We ran HSE on a Mgᵢ center in rhombohedral bismuth telluride and found that its minimum Mg–Te interatomic distance in charge state +2 is 2.93 angstrom.